Computed values

Task: estimate the optB88-vdW//r²SCAN+rVV10 result for (dimethylamino)trimethylsilane adsorbed on methylated a-SiO$_2$ (SiOCH model) with 2.8 Si-CH$_3$ and 1.4 OH per nm² (surface cell area 1.45 nm²) (remark: not checked against measurements; one patch of a glass that a learned potential made; the slab may have a lower form).
Answer: molecular E$_{ads}$, negative for exothermic adsorption -0.98 eV

Q: What does rev-vdW-DF2//r²SCAN+rVV10 give for tetrakis(dimethylamido)hafnium adsorbed on a full inhibitor layer of methanethiol (bound by MeSH → CH3S* + ½ H2; 6.3 per nm²), less one molecule per cell, on bare Ru(0001) (1.57 nm² cell) (remark: not checked against measurements; the inhibitors move aside, over an unknown barrier)?
A: The molecular E$_{ads}$, negative for exothermic adsorption is -0.26 eV.